1. Sc at the Σ9 (221)[1-10] symmetric tilt grain boundary in fcc Cu, substituting for Cu, 5.21 solute atoms per nm²: PBEsol + Landauer transport (remark: the same calculation in r2SCAN missed its lab check on pure metals' clean boundaries; the solute changed the boundary's structure; may not be converged) excess specific resistance relative to the clean boundary 0.239 fΩ m², resistance-area product 0.485 fΩ m², mean electron reflection probability 35.7 %, area-normalised Landauer conductance, G/A 0.7346 ×10¹⁵ S/m²
2. manganese at a Σ7 (321)[-111] symmetrical tilt grain boundary in face-centered cubic iridium, substituting for Ir, 1.21 solute atoms per nm²: LDA + Landauer transport (remark: the same calculation in r2SCAN missed its lab check on pure metals' clean boundaries; what a magnetic solute adds depends strongly on the functional; may not be converged) excess specific resistance relative to the clean boundary 0.029 fΩ m², resistance-area product 0.743 fΩ m², mean electron reflection probability 60.1 %, area-normalised Landauer conductance, G/A 0.8087 ×10¹⁵ S/m²
3. N at the Σ3 (112)[1-10] symmetric tilt grain boundary in fcc Rh, interstitial, 5.65 solute atoms per nm²: r2SCAN + Landauer transport (remark: this method missed its lab check on pure metals' clean boundaries; the solute changed the boundary's structure; may not be converged) excess specific resistance relative to the clean boundary 0.077 fΩ m², resistance-area product 0.445 fΩ m², mean electron reflection probability 50.7 %, area-normalised Landauer conductance, G/A 1.140 ×10¹⁵ S/m²
4. Al at the Σ9 (221)[1-10] symmetric tilt grain boundary in bcc Mo, substituting for Mo, 1.12 solute atoms per nm²: LAK + Landauer transport (remark: the same calculation in r2SCAN missed its lab check on pure metals' clean boundaries; may not be converged) excess specific resistance relative to the clean boundary -0.031 fΩ m², resistance-area product 0.913 fΩ m², mean electron reflection probability 51.2 %, area-normalised Landauer conductance, G/A 0.5612 ×10¹⁵ S/m²
5. interstitially dissolved carbon at the asymmetric 64° boundary between (8 -9 1 12) and (3 2 -5 -18) facing planes in hcp ruthenium, site ranked 2 of 106 from the most stable by a learned potential, 0.8 solute atoms per nm²: r2SCAN + Landauer transport (remark: this method missed its lab check on pure metals' clean boundaries) excess specific resistance relative to the clean boundary 0.019 fΩ m², resistance-area product 0.711 fΩ m², mean electron reflection probability for incidence from the (8 -9 1 12) grain 54.2 %, mean electron reflection probability for incidence from the (3 2 -5 -18) grain 56.0 %, area-normalised Landauer conductance, G/A 0.7751 ×10¹⁵ S/m²
6. Σ3 (112)[1-10] symmetric tilt grain boundary of CsCl-structured RuAl with substitutional Mo on Ru sites, 4.59 solute atoms per nm²: LAK + Landauer transport (remark: the same calculation in r2SCAN missed its lab check on pure metals' clean boundaries; the solute changed the boundary's structure; may not be converged) excess specific resistance relative to the clean boundary 0.802 fΩ m², resistance-area product 1.50 fΩ m², mean electron reflection probability 67.2 %, area-normalised Landauer conductance, G/A 0.4480 ×10¹⁵ S/m²
7. nickel in place of aluminum at an asymmetric 52.2° Σ75 (3 -4 0)/(2 -11 10) grain boundary in NiAl with the CsCl structure, lowest arrangement found, 1.63 antisite atoms per nm²: r2SCAN + Landauer transport (remark: this method missed its lab check on pure metals' clean boundaries; includes any change in the boundary's own structure; may depend on the cell's size; may not be converged) excess specific resistance relative to the clean boundary 0.026 fΩ m²
8. C interstitial at the (-5 -3 4)/(-3 2 1) asymmetric GB (31°) of θ-CuAl$_2$, site ranked 1 of 95 from the most stable by a learned potential, 0.91 solute atoms per nm²: LAK + Landauer transport (remark: the same calculation in r2SCAN missed its lab check on pure metals' clean boundaries) excess specific resistance relative to the clean boundary 0.106 fΩ m², resistance-area product 1.14 fΩ m², mean electron reflection probability for incidence from the (-5 -3 4) grain 52.2 %, mean electron reflection probability for incidence from the (-3 2 1) grain 50.7 %, area-normalised Landauer conductance, G/A 0.4512 ×10¹⁵ S/m²
9. Cl substituting for Ti at the (101) twin boundary in C54 TiSi2, 1.24 solute atoms per nm², with a the shortest axis and c the longest: r2SCAN + Landauer transport (remark: this method missed its lab check on pure metals' clean boundaries; may not be converged) excess specific resistance relative to the clean boundary 0.598 fΩ m², resistance-area product 1.58 fΩ m², mean electron reflection probability 50.4 %, area-normalised Landauer conductance, G/A 0.3190 ×10¹⁵ S/m²
10. Mo substituting for Si at the asymmetric 60° grain boundary (-9 3 4)/(-5 -1 20) in C11b MoSi2, lowest arrangement found, 3.32 antisite atoms per nm²: LAK + Landauer transport (remark: the same calculation in r2SCAN missed its lab check on pure metals' clean boundaries; includes any change in the boundary's own structure; sensitive to the cell, as the crystal has few channels; may not be converged) excess specific resistance relative to the clean boundary 7.5 fΩ m²
11. Σ5 (210) symmetric tilt grain boundary about the [001] axis in L12 Al$_3$Sc, with P substituting for Al, 0.89 solute atoms per nm²: r2SCAN + Landauer transport (remark: this method missed its lab check on pure metals' clean boundaries; may not be converged) excess specific resistance relative to the clean boundary 0.17 fΩ m², resistance-area product 1.70 fΩ m², mean electron reflection probability 49.5 %, area-normalised Landauer conductance, G/A 0.2908 ×10¹⁵ S/m²
12. interstitial H at the (110) twin boundary in MnP-type NiSi, 2.94 solute atoms per nm²: r2SCAN + Landauer transport (remark: this method missed its lab check on pure metals' clean boundaries) excess specific resistance relative to the clean boundary 0.030 fΩ m², resistance-area product 1.20 fΩ m², mean electron reflection probability 42.1 %, area-normalised Landauer conductance, G/A 0.3503 ×10¹⁵ S/m²
13. substitutional Cu on Si sites at the Σ11 (113)[1-10] STGB in fluorite CoSi$_2$, 2.13 solute atoms per nm²: LAK + Landauer transport (remark: the same calculation in r2SCAN missed its lab check on pure metals' clean boundaries; may not be converged) excess specific resistance relative to the clean boundary -0.4 fΩ m², resistance-area product 1.67 fΩ m², mean electron reflection probability 57.0 %, area-normalised Landauer conductance, G/A 0.3420 ×10¹⁵ S/m²